Calculated properties

Compound	Case	Method	F-Cl Mayer bond order (additional bond between the two reactants)	Total Hirshfeld charge on the first reactant's atoms [e]	Net spin population on the first reactant's atoms
post-reaction complex of the ligand exchange IrF6 + AlCl3 → IrClF5 + AlCl2F in the gas phase	quartet	ωB97X-D3(BJ)	0.13	-0.43	1.67